formula  case  theory  remark  result
H3PO4 attack on an AlCl2(H2O)-PH2 cluster representing AlP with Al–P bond rupture in aqueous medium  pathway with the entering group first bound to the metal, at 1 M etchant with 3 more explicit waters  ωB97M-V/C-PCM//B3LYP-D4  this method missed its lab check; the change with temperature is unreliable; the vibrations don't confirm a saddle; the metal has fewer neighbors than in many solids, so may react far more easily than its film; the metal may hold too few waters; ωB97M-V's barriers on metals are below measured ones  log10 of the Eyring rate per bond in s⁻¹ (80 °C, 1 mol/L of etchant) 5.6; log10 of the Eyring rate per bond in s⁻¹ (160 °C, 1 mol/L of etchant) 6.9
aqueous oxidation of the Si-H bond of SiH3-H by peracetic acid with HF  3 additional explicit water molecules, 1 M preassociated etchant, single-step oxidation  PBE0-D3(BJ)/SMD//B3LYP-D4  this method missed its lab check; the change with temperature is unreliable  log10 of the Eyring rate per bond in s⁻¹ (80 °C, 1 mol/L of preassociated etchant) -5.5
aqueous-phase scission of the silicon–germanium bond in SiH2(GeH3)-GeH3 (a molecular model for SiGe) by the HF2⁻ ion  with 2 extra explicit water molecules and 1 M etchant, via an associative route  PBE0-D3(BJ)/SMD//B3LYP-D4  this method missed its lab check; the change with temperature is unreliable; ωB97M-V's barriers for Ge and SiGe are far above those from measured etch rates  log10 of the Eyring rate per bond in s⁻¹ (80 °C, 1 mol/L of etchant) -2.1
the aqueous cleavage of the Si-F bond of Si(SiH3)3-F (a cluster model of silicon after a halogen's etch) by acid hydrolysis with H3O⁺  4 further explicit waters, etchant at 1 mol/L, associative path  ωB97M-V/C-PCM//B3LYP-D4  this method missed its lab check; the change with temperature is unreliable; rough, as its top isn't a saddle; probably too high, as the hydronium must stay beside the bond  log10 of the Eyring rate per bond in s⁻¹ (80 °C, 1 mol/L of etchant) -1.4; log10 of the Eyring rate per bond in s⁻¹ (160 °C, 1 mol/L of etchant) -0.2
aqueous HF2⁻ etching of the Si–Si bond in Si(OH)3-SiH2BH3⁻, a cluster model of B-doped Si  with 3 extra explicit water molecules and 1 M etchant, via an associative route  ωB97M-V/C-PCM//B3LYP-D4  this method missed its lab check; the change with temperature is unreliable; continuum solvation is poor at so high a charge  log10 of the Eyring rate per bond in s⁻¹ (80 °C, 1 mol/L of etchant) -6.9
the aqueous cleavage of the Si-O bond of Si(NH2)(OH)2-OSiH3 (a cluster model of silicon oxynitride) by HF with H3O⁺  3 further explicit waters, etchant at 1 mol/L, its parts already together, associative path  ωB97M-V/C-PCM//B3LYP-D4  this method missed its lab check; the change with temperature is unreliable; probably overstates the barrier, as another protonated group would leave first  log10 of the Eyring rate per bond in s⁻¹ (80 °C, 1 mol/L of preassociated etchant) 8.7
Si-C oxidation in Si(OH)F2-CH3 (carbon-doped oxide low-k cluster model) by H2O2 with F⁻, aqueous  stepwise oxidation by 1 molar preassociated etchant with 3 added explicit waters  r2SCAN-D4/SMD//B3LYP-D4  this method missed its lab check; the change with temperature is unreliable  log10 of the Eyring rate per bond in s⁻¹ (80 °C, 1 mol/L of preassociated etchant) 1.1
breaking of the silicon-silicon bond in SiF3-SiH(SiH3)2 (a molecular model of silicon) by the F⁻ ion in water  with 3 extra explicit water molecules and 1 M etchant, via an associative route  PBE0-D3(BJ)/SMD//B3LYP-D4  this method missed its lab check; the change with temperature is unreliable  log10 of the Eyring rate per bond in s⁻¹ (80 °C, 1 mol/L of etchant) 4.0
the aqueous cleavage of the Si-Ge bond of Si(OH)3-GeH3 (a cluster model of SiGe) by OH⁻ with N(CH3)4⁺  3 further explicit waters, etchant at 1 mol/L, its parts already together, associative path  LC-ωPBE-D3(BJ)/SMD//B3LYP-D4  this method missed its lab check; the change with temperature is unreliable; ωB97M-V's barriers for Ge and SiGe are far above those from measured etch rates  log10 of the Eyring rate per bond in s⁻¹ (80 °C, 1 mol/L of preassociated etchant) 4.0
aqueous-phase scission of the germanium–silicon bond in GeH(SiH3)F-SiH3 (a molecular model for SiGe) by the OH⁻ ion  with 3 extra explicit water molecules and 1 M etchant, via an associative route  PBE0-D3(BJ)/SMD//B3LYP-D4  this method missed its lab check; the change with temperature is unreliable; ωB97M-V's barriers for Ge and SiGe are far above those from measured etch rates  log10 of the Eyring rate per bond in s⁻¹ (80 °C, 1 mol/L of etchant) -3.6
wet chemical oxidation of the Ge-Si bond in SiGe (cluster model Ge(SiH3)2(OH)-SiH3) by aqueous H2O2  stepwise oxidation mechanism, 3 additional explicit waters, etchant concentration 1 mol/L  LC-ωPBE-D3(BJ)/SMD//B3LYP-D4  this method missed its lab check; the change with temperature is unreliable; ωB97M-V's barriers for Ge and SiGe are far above those from measured etch rates  log10 of the Eyring rate per bond in s⁻¹ (80 °C, 1 mol/L of etchant) -6.3
water-induced Hf–O bond scission in aqueous Hf(OH)3-OHf(OH)3 (a molecular model of HfO2)  no additional explicit waters, 1 M etchant, hydrolysis path  PBE0-D3(BJ)/SMD//B3LYP-D4  this method missed its lab check; the change with temperature is unreliable; the metal has fewer neighbors than in many solids, so may react far more easily than its film; the metal may hold too few waters; ωB97M-V's barriers on metals are below measured ones; forms with a further bridge, which can be much lower, were left out  log10 of the Eyring rate per bond in s⁻¹ (80 °C, in pure water) 5.9; log10 of the Eyring rate per bond in s⁻¹ (160 °C, in pure water) 7.2
the aqueous cleavage of the Al-N bond of AlF2(H2O)-NHAl(OH)2(H2O) (a cluster model of AlN) by HF  3 further explicit waters, etchant at 1 mol/L, a path on which the metal first binds the new group  LC-ωPBE-D3(BJ)/SMD//B3LYP-D4  this method missed its lab check; the change with temperature is unreliable; the metal has fewer neighbors than in many solids, so may react far more easily than its film; the metal may hold too few waters; ωB97M-V's barriers on metals are below measured ones; forms with a further bridge, which can be much lower, were left out  log10 of the Eyring rate per bond in s⁻¹ (80 °C, 1 mol/L of etchant) 5.8
acid hydrolysis of the Si–N bond in the silicon nitride cluster model Si(OH)3-NHSiH3 by H3O⁺ in aqueous solution  with 2 extra explicit water molecules and 1 M etchant, via an associative route  r2SCAN-D4/SMD//B3LYP-D4  this method missed its lab check; the change with temperature is unreliable; ωB97M-V's Si-N barriers are far below those from measured etch rates  log10 of the Eyring rate per bond in s⁻¹ (80 °C, 1 mol/L of etchant) 6.8; log10 of the Eyring rate per bond in s⁻¹ (160 °C, 1 mol/L of etchant) 6.2
the aqueous cleavage of the In-O bond of In(OH)2(H2O)-OIn(OH)2(H2O) (a cluster model of In2O3) by HF with H3O⁺  3 further explicit waters, etchant at 1 mol/L, its parts already together, a path on which the metal first binds the new group  LC-ωPBE-D3(BJ)/SMD//B3LYP-D4  this method missed its lab check; the change with temperature is unreliable; a structure keeps a stray imaginary mode; the metal has fewer neighbors than in many solids, so may react far more easily than its film; the metal may hold too few waters; ωB97M-V's barriers on metals are below measured ones; forms with a further bridge, which can be much lower, were left out  log10 of the Eyring rate per bond in s⁻¹ (80 °C, 1 mol/L of preassociated etchant) 6.4
HCl attack on a Sc(OH)2(H2O)-OSc(OH)2(H2O) cluster representing Sc2O3 with Sc–O bond rupture in aqueous medium  reactants plus 3 explicit H2O, preformed etchant complex conc. 1 M, incoming group attaches to the metal first  r2SCAN-D4/SMD//B3LYP-D4  this method missed its lab check; the change with temperature is unreliable; the metal has fewer neighbors than in many solids, so may react far more easily than its film; the metal may hold too few waters; ωB97M-V's barriers on metals are below measured ones; forms with a further bridge, which can be much lower, were left out  log10 of the Eyring rate per bond in s⁻¹ (80 °C, 1 mol/L of preassociated etchant) 6.8
Si–H bond scission by NH2O⁻(aq) in the SiGe model cluster Si(GeH3)3–H  with 3 extra explicit water molecules and 1 M etchant, via an associative route  ωB97M-V/C-PCM//B3LYP-D4  this method missed its lab check; the change with temperature is unreliable  log10 of the Eyring rate per bond in s⁻¹ (80 °C, 1 mol/L of etchant) 0.1
the aqueous oxidation of the Si-B bond of SiH2(OH)-BH3⁻ (a cluster model of boron-doped silicon) by H2O2 with F⁻  3 further explicit waters, etchant at 1 mol/L, its parts already together, one-step oxidation  ωB97M-V/C-PCM//B3LYP-D4  this method missed its lab check; the change with temperature is unreliable; continuum solvation is poor at so high a charge  log10 of the Eyring rate per bond in s⁻¹ (80 °C, 1 mol/L of preassociated etchant) -8.8
H3PO4 attack on an InCl2(H2O)-AsH2 cluster representing InAs with In–As bond rupture in aqueous medium  pathway with the entering group first bound to the metal, at 1 M etchant with 3 more explicit waters  r2SCAN-D4/SMD//B3LYP-D4  this method missed its lab check; the change with temperature is unreliable; the metal has fewer neighbors than in many solids, so may react far more easily than its film; the metal may hold too few waters; ωB97M-V's barriers on metals are below measured ones  log10 of the Eyring rate per bond in s⁻¹ (80 °C, 1 mol/L of etchant) 3.7; log10 of the Eyring rate per bond in s⁻¹ (160 °C, 1 mol/L of etchant) 4.2
reaction in which OH⁻ cleaves the Ti–N bond of TiF3-NHTi(OH)3, a model fragment of an oxidised titanium nitride surface, in an aqueous medium  hydrolysis reaction, 3 additional explicit waters, etchant concentration 1 mol/L  ωB97M-V/C-PCM//B3LYP-D4  this method missed its lab check; the change with temperature is unreliable; rough, as its top isn't a saddle; the metal has fewer neighbors than in many solids, so may react far more easily than its film; the metal may hold too few waters; ωB97M-V's barriers on metals are below measured ones; forms with a further bridge, which can be much lower, were left out  log10 of the Eyring rate per bond in s⁻¹ (80 °C, 1 mol/L of etchant) 9.1
rupture of the Si–N linkage of SiF3–NHSi(NH2)3 (a molecular model of silicon nitride) by HF and H3O⁺ acting together in water  reactants plus 3 explicit H2O, preformed etchant complex conc. 1 M, associative mechanism  PBE0-D3(BJ)/SMD//B3LYP-D4  this method missed its lab check; the change with temperature is unreliable; ωB97M-V's Si-N barriers are far below those from measured etch rates  log10 of the Eyring rate per bond in s⁻¹ (80 °C, 1 mol/L of preassociated etchant) 7.5
Si-O bond cleavage in Si(CH2SiH3)(OH)2-OSiH3 by HF2⁻ in water (cluster model of a low-k film or silane monolayer)  with 3 extra explicit water molecules and 1 M etchant, via an associative route  PBE0-D3(BJ)/SMD//B3LYP-D4  this method missed its lab check; the change with temperature is unreliable  log10 of the Eyring rate per bond in s⁻¹ (80 °C, 1 mol/L of etchant) 2.1
aqueous oxidation of the Si-As bond of SiH2(OH)-AsH2 (a cluster model of arsenic-doped silicon) by H2O2 with F⁻  stepwise oxidation by 1 molar preassociated etchant with 3 added explicit waters  PBE0-D3(BJ)/SMD//B3LYP-D4  this method missed its lab check; the change with temperature is unreliable  log10 of the Eyring rate per bond in s⁻¹ (80 °C, 1 mol/L of preassociated etchant) 2.0
Ti–O bond scission in Ti(OH)3-OTi(OH)3, a molecular model of TiO2, via acidic hydrolysis with H3O⁺ in water  hydrolysis reaction, 2 additional explicit waters, etchant concentration 1 mol/L  r2SCAN-D4/SMD//B3LYP-D4  this method missed its lab check; the change with temperature is unreliable; the metal has fewer neighbors than in many solids, so may react far more easily than its film; the metal may hold too few waters; ωB97M-V's barriers on metals are below measured ones; forms with a further bridge, which can be much lower, were left out  log10 of the Eyring rate per bond in s⁻¹ (80 °C, 1 mol/L of etchant) 7.6; log10 of the Eyring rate per bond in s⁻¹ (160 °C, 1 mol/L of etchant) 8.6
Si-H bond oxidation by H2O2 together with NH3 in water, with the SiH2(SiH3)-H cluster representing silicon  stepwise oxidation by 1 molar preassociated etchant with 3 added explicit waters  ωB97M-V/C-PCM//B3LYP-D4  this method missed its lab check; the change with temperature is unreliable  log10 of the Eyring rate per bond in s⁻¹ (80 °C, 1 mol/L of preassociated etchant) -5.6
oxidation of GeH3-H at the Ge-H bond by aqueous H2O2 in the presence of HCl  3 additional explicit water molecules, 1 M preassociated etchant, single-step oxidation  ωB97M-V/C-PCM//B3LYP-D4  this method missed its lab check; the change with temperature is unreliable; B3LYP-D4 and ωB97M-V disagree, so the saddle may be misplaced; probably too high, as this functional overestimates saddles with a long O-O bond; ωB97M-V's barriers for Ge and SiGe are far above those from measured etch rates  log10 of the Eyring rate per bond in s⁻¹ (80 °C, 1 mol/L of preassociated etchant) -8.1
combined attack by H3PO4(aq) and H3O⁺(aq) on the SiON model cluster Si(NH2)3-OSiH3 with rupture of the Si–O bond  reactants plus 3 explicit H2O, preformed etchant complex conc. 1 M, associative mechanism  r2SCAN-D4/SMD//B3LYP-D4  this method missed its lab check; the change with temperature is unreliable; probably overstates the barrier, as another protonated group would leave first  log10 of the Eyring rate per bond in s⁻¹ (80 °C, 1 mol/L of preassociated etchant) 2.2; log10 of the Eyring rate per bond in s⁻¹ (160 °C, 1 mol/L of preassociated etchant) 4.1
aqueous-phase oxidation of Ge(OH)3-SiH3 (a cluster representing SiGe) at the Ge-Si bond by the HO2⁻ ion  stepwise oxidation mechanism, 3 additional explicit waters, etchant concentration 1 mol/L  r2SCAN-D4/SMD//B3LYP-D4  this method missed its lab check; the change with temperature is unreliable; another saddle is lower in this method; ωB97M-V's barriers for Ge and SiGe are far above those from measured etch rates  log10 of the Eyring rate per bond in s⁻¹ (80 °C, 1 mol/L of etchant) 5.8
aqueous-phase scission of the zirconium–oxygen bond in Zr(OH)3-OZr(OH)3 (a molecular model for ZrO2) by the HF2⁻ ion  pathway with the entering group first bound to the metal, at 1 M etchant with 2 more explicit waters  PBE0-D3(BJ)/SMD//B3LYP-D4  this method missed its lab check; the change with temperature is unreliable; the metal has fewer neighbors than in many solids, so may react far more easily than its film; the metal may hold too few waters; ωB97M-V's barriers on metals are below measured ones; forms with a further bridge, which can be much lower, were left out  log10 of the Eyring rate per bond in s⁻¹ (80 °C, 1 mol/L of etchant) 5.0
splitting of the germanium–oxygen bond of Ge(OH)F2-OSiH3, a cluster mimicking the oxide formed from SiGe, by a water molecule in aqueous solution  3 additional explicit water molecules, pure water, associative mechanism  LC-ωPBE-D3(BJ)/SMD//B3LYP-D4  this method missed its lab check; the change with temperature is unreliable  log10 of the Eyring rate per bond in s⁻¹ (80 °C, in pure water) 8.8; log10 of the Eyring rate per bond in s⁻¹ (160 °C, in pure water) 7.9
aqueous-phase scission of the silicon–oxygen bond in Si(OH)F2-OSiH3 (a molecular model for SiO2) by the OH⁻ ion  etchant at 1 mol/L, no additional explicit waters, associative path  DLPNO-CCSD(T)/CBS//B3LYP-D4 plus ωB97M-V/SMD solvation  this method missed its lab check; the change with temperature is unreliable; with so few waters the barrier may be far off  log10 of the Eyring rate per bond in s⁻¹ (80 °C, 1 mol/L of etchant) 1.4
water-induced splitting of the Si–N linkage of Si(NH2)3-NH2 (a molecular model of silicon nitride) in aqueous media  4 additional explicit water molecules, pure water, associative mechanism  DLPNO-CCSD(T)/CBS//B3LYP-D4 plus ωB97M-V/SMD solvation  this method missed its lab check; the change with temperature is unreliable; ωB97M-V's Si-N barriers are far below those from measured etch rates  log10 of the Eyring rate per bond in s⁻¹ (80 °C, in pure water) -1.1; log10 of the Eyring rate per bond in s⁻¹ (160 °C, in pure water) -0.2